DFT results

compound, space group, case, theory, remark, result, measured
18R-zinc(II) sulfide, #160, relaxed from R3m polymorph 1, DFT (PBEsol), -, calculated smallest direct gap 2.406 eV, "ZnS (zinc blende, F-43m): band gap = 3.7 eV"
orthorhombic PtCo2Fe, #25, -, DFT (r2SCAN), -, magnetic moment per atom 1.71 μ_B/atom, -
trigonal TaSi3C4, #156, +1.5% uniaxial deformation along [11-20], DFT (r2SCAN), -, mean ε_trans -0.260 %, -
orthorhombic FeV9O15F5, #38, -, PBE+U, -, magnetic moment per atom 0.60 μ_B/atom, -
tetragonal Al3Sb, #139, -, DFT (PBEsol), -, elastic stiffness c44 3.64 GPa, -
CrZrCN, R3m, -1% biaxial strain in the (0001) plane, r²SCAN+rVV10, not the ground state, "near-Fermi-level density of states (DOS, window half-width ≈ 0.2 eV) 0.269 states/eV per atom; mean carrier speed at the Fermi energy 3.974 10⁵ m/s; spin polarization P close to the Fermi level 54.71 %; highest spin moment of any atom 2.732 μ_B", -
tetragonal Hf2LaNaO6, #121, -1% uniaxial deformation along [001], DFT (PBEsol), -, mean ε_trans 0.269 %, -
thallous iodide (TlI), -, "sheet, strained +6% along both in-plane axes", r²SCAN+rVV10, -, valence band maximum below the vacuum level 5.85 eV, -
vacancy-ordered double perovskite K2TiCl6, Fm-3m, -, DFT (r2SCAN), doubtful: it includes the strain energy of another functional's geometry, E_form -2.08 eV per atom, formation enthalpy = -1747 kJ/mol
alpha-cristobalite silicon dioxide, #92, -, PBE+D3(BJ), -, calculated bandgap energy 5.76 eV, "SiO2 (quartz, P3121): band gap = 9.0 eV (approximate)"
tetragonal Sn6Ni2Co, #139, -, PET-OMat-S (machine-learned potential), -, bulk modulus B0 79 GPa, -
monoclinic ZrSrC2I2, #8, +2.4% (001) biaxial strain, PBE+D3(BJ), -, "near-Fermi-level density of states (DOS, window half-width ≈ 0.2 eV) 0.335 states/eV per atom; E_strain 7.183 meV/atom; average in-plane stress (tensile positive) 1.967 GPa", -
orthorhombic AlGaB2N4, #25, -, DFT (LDA), -, average electron effective mass 0.42 m_e, -
orthorhombic ordered Cd0.75Zn0.25O, #44, -, MACE-MPA-0 (machine-learned potential), -, E_form -1.19 eV per atom, -
Al3As2Sb, P3m1, -3% biaxial strain in the (11-20) plane, DFT (PBEsol), -, E_strain 19.05 meV/atom; average in-plane stress (tensile positive) -4.085 GPa, -
trigonal PtTiSe4, #164, -, rev-vdW-DF2, -, volume per atom 21.5 Å³/atom, -